First-principles data

VSbSe3 (Pnma, no. 62) | r²SCAN+rVV10 | total magnetic moment per atom: 0.4 μB per atom